Computed values

Q: What does r²SCAN give for an Au substitutional on Pd in SrPdGe$_{3}$ (I4mm, #107) (1 out of 5)?
A: The density of states within about 0.4 eV of the Fermi energy is 0.308 states/eV per atom.

Task: estimate the PET-OMAD-S (machine-learned potential) result for Ba$_{3}$ZnHgP$_{4}$ (Cm, #8).
Answer: average volume per atom 25.9 Å³ per atom

Task: estimate the r²SCAN result for a neutral Pt-on-Ni antisite in MgPt2Ni (P4/mmm) (32-atom cell, from the pure elements).
Answer: formation energy E$_{f}$ -0.20 eV

Task: estimate the GGA-PBEsol result for a Se substitutional on vanadium in MgV$_{2}$O$_{6}$ (magnesium metavanadate) (C2/m, #12) (1 out of 6).
Answer: net spin magnetisation per cell 1 Bohr magnetons and largest local magnetic moment (spin contribution) 0.113 Bohr magnetons

Task: estimate the HSEsol result for the (100) surface of AgCuAl2Te4 (I-42m) (9.1 Å film).
Answer: calculated minimum direct energy gap 1.461 eV

Task: estimate the rev-vdW-DF2 result for the (110) surface of Ba2Se3 (I41md) (10.7 Å film).
Answer: electron affinity (EA) 3.72 eV

Task: estimate the LDA result for a sheet of β-As2Te3 (R-3m) (3 layers).
Answer: electron affinity (EA) 4.59 eV

Task: estimate the r²SCAN result for In$_{2}$GaBP$_{4}$ (Pmm2, #25).
Answer: bulk modulus B$_{0}$ 85 GPa

Task: estimate the rVV10 result for a Nb substitutional on Hf (site 1 of 2) in Hf$_{2}$ZrTaS$_{8}$ (P2/m, #10) (1 out of 4).
Answer: energy of substitution 1.89 eV

Q: What does GGA-PBEsol give for the (11$\bar{2}$0) face of ordered YTe$_{0.5}$Se$_{0.5}$ (P6$_{3}$/mmc, #194) (slab thickness = 10.2 Å)?
A: The work function Φ is 2.96 eV.

Task: estimate the rVV10 result for RhClI$_{2}$ (C2/m, #12).
Answer: electron effective mass m* 0.92 m₀

Q: What does LDA give for a Cl substitutional on S (site 3 of 3) in a sheet of In$_{2}$S$_{3}$ (diindium trisulfide) (1 out of 12) (remark: doubtful)?
A: The work function Φ is 4.76 eV.

Task: estimate the revTPSS result for a neutral P-on-Sb antisite (next to 4 Ga) in Ga3AlP2Sb2 (Pm) (32-atom cell, from the pure elements) (remark: doubtful: it includes the strain energy of another functional's geometry).
Answer: formation energy E$_{f}$ -0.54 eV

Q: What does PET-MAD-S 1.6 (machine-learned potential) give for Sr$_{2}$PtSn$_{6}$ (P$\bar{3}$m1, #164)?
A: The softest optical mode frequency at q = 0 (negative if unstable) is 13.52 cm^-1.

Q: What does OFR2 give for cubic Laves phase NbCo$_{2}$?
A: The density of states within about 0.4 eV of the Fermi energy is 1.503 states/eV per atom.

Task: estimate the HSE12 result for the (100) face of stannite Cu$_{2}$HgSiTe$_{4}$ (I$\bar{4}$2m, #121) (slab thickness = 6.1 Å).
Answer: calculated bandgap 1.48 eV

Q: What does r²SCAN give for the (11$\bar{2}$0) face of TiNb$_{2}$Ru$_{3}$ (P$\bar{3}$m1, #164) (slab thickness = 6.6 Å)?
A: The γ$_{surf}$ is 2.17 J/m².

Task: estimate the rVV10 result for a Zr substitutional on In (4-fold site) in ordered In$_{1.5}$Al$_{0.5}$Se$_{3}$ (Cm, #8) (1 out of 12) (remark: doubtful).
Answer: net spin magnetisation per cell 0.287 Bohr magnetons and largest local magnetic moment (spin contribution) 0.040 Bohr magnetons

Task: estimate the BEEF-vdW result for Ga$_{3}$Al$_{5}$As$_{6}$Sb$_{2}$ (R3m, #160).
Answer: enthalpy of formation -0.33 eV atom⁻¹

Q: What does SOGGA give for S substituting for Se in NpOSe (P4/nmm) (1 in 8) (remark: doubtful: it includes the strain energy of another functional's geometry)?
A: The energy of substitution is -0.22 eV.

Task: estimate the HSE06 result for Ca$_{6}$HfS$_{8}$ (Fm$\bar{3}$m, #225).
Answer: calculated bandgap 3.31 eV

Q: What does r2SCAN+D3(BJ) give for Hf$_{3}$Ti$_{3}$TeS$_{5}$Se$_{6}$ (P3, #143) (pair in the far arrangement)?
A: The closest separation of the Te atom pair is 7.096 Å.

Task: estimate the GGA-PBEsol result for the (010) face of SbAs$_{2}$Se$_{6}$ (C2/c, #15) (slab thickness = 10.4 Å).
Answer: γ$_{surf}$ 0.24 J/m²

Q: What does r²SCAN give for a sheet of InPbClI$_{2}$?
A: The ionization potential (IP) is 5.81 eV.